Calculated properties

Hf6PdSn (P3), on the lattice of Ti6PdSn by HSEsol => density of states within about 0.4 eV of the Fermi energy 0.556 states/eV per atom
Y2HfZrRh12 (I4/mmm) by v2-sregTM => density of states within about 0.4 eV of the Fermi energy 0.891 states/eV per atom
HfTa3SiC2 (Cmcm) by HSE => density of states within about 0.4 eV of the Fermi energy 0.292 states/eV per atom
V3Te2Se2 (C2/m), spins ferromagnetic by TM => density of states within about 0.4 eV of the Fermi energy 0.525 states/eV per atom, degree of spin polarisation around E_F 10.08 %, largest local spin magnetic moment μ_spin 1.683 μB
Rh4Ni3PtGe4 (P-43m), at 9 GPa by AM05 => density of states within about 0.4 eV of the Fermi energy 0.445 states/eV per atom
Rh4Au2Ni5 (P-1) by LDA => density of states within about 0.4 eV of the Fermi energy 1.680 states/eV per atom, degree of spin polarisation around E_F -13.55 %, largest local spin magnetic moment μ_spin 0.367 μB
Cr2NiAg (P4/mmm), on the lattice of Cr2NiCu by r²SCAN => density of states within about 0.4 eV of the Fermi energy 0.996 states/eV per atom, largest local spin magnetic moment μ_spin 2.731 μB, local orbital moment on the most magnetic species -0.006 μB
Hf3NbC2Si2 (P3m1) by revTPSS => density of states within about 0.4 eV of the Fermi energy 0.380 states/eV per atom
MgZr2ScRu2 (I4/mmm) by r²SCAN => density of states within about 0.4 eV of the Fermi energy 0.552 states/eV per atom, energy relative to the I4mm ordering -10.12 meV atom⁻¹
Fe3Ga2Si4 (Cmcm), on the lattice of Fe3Al2Si4 by HISS => density of states within about 0.4 eV of the Fermi energy 0.117 states/eV per atom
Pd3Te8 (R-3), +0.8% uniaxial strain along [0001] by AM05 => density of states within about 0.4 eV of the Fermi energy 0.528 states/eV per atom
Mn5FeC2 (Pmn21), at 2 GPa by r²SCAN => density of states within about 0.4 eV of the Fermi energy 1.109 states/eV per atom
LiAu2F4 (Fd-3m) by LDA => density of states within about 0.4 eV of the Fermi energy 1.351 states/eV per atom
Ni3O8 (R-3) by vdW-DF2 => density of states within about 0.4 eV of the Fermi energy 0.364 states/eV per atom, degree of spin polarisation around E_F 50.75 %, largest local spin magnetic moment μ_spin 1.065 μB
WHfS2Te2 (P-3m1), at 3 GPa by LDA => density of states within about 0.4 eV of the Fermi energy 0.437 states/eV per atom
Pb4TiRuO8 (Cmmm) by r2SCAN-L => density of states within about 0.4 eV of the Fermi energy 0.226 states/eV per atom, degree of spin polarisation around E_F -95.16 %, largest local spin magnetic moment μ_spin 1.349 μB
Y6Rh2Al5SnGe4 (Amm2) by r2SCAN+D3(BJ) => density of states within about 0.4 eV of the Fermi energy 0.340 states/eV per atom
HfNbCS (P-6m2) by LDA => density of states within about 0.4 eV of the Fermi energy 0.343 states/eV per atom
MoSn3S8 (P3m1) by r2SCAN+rVV10 => density of states within about 0.4 eV of the Fermi energy 0.197 states/eV per atom
Pt3Ir2CuAl6 (Cmmm), on the lattice of Pt3Ni2CuAl6 by r²SCAN => density of states within about 0.4 eV of the Fermi energy 0.278 states/eV per atom
Y3ScGa2Se6 (Cm), +0.8% biaxial strain in the (100) plane by r2SCAN+SOC => density of states within about 0.4 eV of the Fermi energy 0.465 states/eV per atom
Ca5Li2 (C2/c) by N12 => density of states within about 0.4 eV of the Fermi energy 1.084 states/eV per atom
ZnRhF6 (R-3) by LDA => density of states within about 0.4 eV of the Fermi energy 0.655 states/eV per atom, degree of spin polarisation around E_F -47.39 %, largest local spin magnetic moment μ_spin 0.627 μB
Ta3NiO8 (Cm) by r²SCAN => density of states within about 0.4 eV of the Fermi energy 0.191 states/eV per atom, degree of spin polarisation around E_F -32.07 %, largest local spin magnetic moment μ_spin 1.668 μB
YZnAl (P63/mmc) by r²SCAN => density of states within about 0.4 eV of the Fermi energy 0.524 states/eV per atom
In4Ga2N3As3 (P3m1), +2.25% biaxial strain in the (0001) plane by r2SCAN-L => density of states within about 0.4 eV of the Fermi energy 0.121 states/eV per atom
U3O8 (P-31m) by r²SCAN (remark: doubtful) => density of states within about 0.4 eV of the Fermi energy 0.501 states/eV per atom, degree of spin polarisation around E_F 87.09 %
CaMg5GaSn (C2/c) by optB86b-vdW => density of states within about 0.4 eV of the Fermi energy 0.365 states/eV per atom
ZrRuSi4C6 (Pmm2) by HSE => density of states within about 0.4 eV of the Fermi energy 0.153 states/eV per atom
Hf7ZrC2N2 (Pmm2) by BEEF-vdW => density of states within about 0.4 eV of the Fermi energy 0.509 states/eV per atom
Sc2In2Al3As7 (Cm) by TASK => density of states within about 0.4 eV of the Fermi energy 0.231 states/eV per atom
Nb3Si5C8 (P3m1), at 6 GPa by r²SCAN => density of states within about 0.4 eV of the Fermi energy 0.325 states/eV per atom